DFT results

When the (11-20) surface of Sr2LaRh (R3m, No. 160) (10.4 Å thin film) is calculated with HSE03, the work function φ is 2.5 eV.
When a (110) film of Fe2CuAl3 (about 8 Å thick, with Ag for the outermost Cu) is calculated with HSE06 (remark: doubtful), the work function φ is 4.6 eV.
In the lab, HfN (Fm-3m) shows a work function of 3.7 eV. We ran PBEsol on the (10-10) surface of HfN (P63/mmc, No. 194) (13.5 Å thin film) and found that its work function φ is 3.8 eV.
When the (110) surface of Hf2MnIn (P4/mmm, No. 123) (6.6 Å thin film) is calculated with PBEsol, the work function φ is 4.3 eV.
We ran BLYP on the (100) surface of Zr2WGe2 (P4/mbm, No. 127) (13.6 Å thin film) and found that its work function φ is 3.6 eV.
When the (010) surface of RuRh2Pt6 (C2/m, No. 12) (3.9 Å thin film) is calculated with PBEsol, the work function φ is 5.7 eV.
When the (10-10) surface of Ba3FeSb2O6 (P-3m1, No. 164) (5.0 Å thin film) is calculated with PBEsol (remark: not the ground state), the work function φ is 3.3 eV.
We ran optB88-vdW on the (100) surface of PtSnTe (Pca21) (6.5 Å film) and found that its work function φ is 4.4 eV.
When the (100) surface of YFeSi (P4/nmm) (6.0 Å film) is calculated with PBEsol, the work function φ is 3.3 eV.
Experimentally, Bi (R-3m) has a work function of 4.22 eV (photoelectric). When the (11-20) surface of Bi (P63/mmc, No. 194) (10.7 Å thin film) is calculated with PBEsol, the work function φ is 4.0 eV.
We ran TM on the (010) surface of HfNiP (Pnma) (5.5 Å film) and found that its work function φ is 4.2 eV.
When a (100)-oriented film of Rh5Ge3 (about 14 Å thick, with gold in place of the outermost rhodium) is calculated with r²SCAN-L, the work function φ is 4.5 eV.
We ran AM05 on the (100) surface of TiRuAgAl (I-4m2) (5.6 Å film) and found that its work function φ is 4.1 eV.
We ran r²SCAN+D3(BJ)-ATM on the (11-20) surface of SrMgPd4Sn2 (R-3m) (4.5 Å film) and found that its work function φ is 3.8 eV.
We ran PBEsol on the (110) surface of MgSc5Ni4 (P4/mmm, No. 123) (8.9 Å thin film) and found that its work function φ is 3.5 eV.
We ran PBEsol on the (110) surface of VMnRuZn (F-43m, No. 216) (6.2 Å thin film) (remark: doubtful) and found that its work function φ is 4.7 eV.
When the (110) surface of HfZrCoNi (Amm2) (3.8 Å film) is calculated with r2SCAN, the work function φ is 3.9 eV.
When the (110) surface of Sc5RhAu4 (P4/mmm) (7.0 Å film) is calculated with r2SCAN, the work function φ is 3.6 eV.
We ran HSE06 on the (100) surface of V2MoAu (P4/nmm, No. 129) (9.2 Å thin film) and found that its work function φ is 3.9 eV.
We ran TASK on the (110) surface of Ir3Zn7 (C2/m, No. 12) (14.7 Å thin film) and found that its work function φ is 4.1 eV.
We ran vdW-DF2 on a free-standing 2D crystal of Nb3WSe8 (Cm, No. 8) (1 monolayer) and found that its work function φ is 5.8 eV.
We ran vdW-DF3-opt2 on the (010) surface of Sr2Cu (C2/m, No. 12) (8.6 Å thin film) and found that its work function φ is 2.9 eV.
When the (11-20) surface of CaPtP (P-6m2) (22.1 Å film) is calculated with optB86b-vdW, the work function φ is 4.1 eV.
We ran HSE06 on the (100) surface of InAl8 (I4/mmm, No. 139) (8.8 Å thin film) and found that its work function φ is 3.7 eV.